Simulation summary

crystal, space group, theory, atomic volume [Å3/atom]
NbScHfB6, P-6m2, hybrid DFT (HSE06), 9